Simulation summary

When Pd8Au2P in Immm is calculated with r2SCAN meta-GGA, the field gradient Vzz (P) is 7.53 ×10²¹ V/m² and the field gradient's asymmetry (P) is 0.18.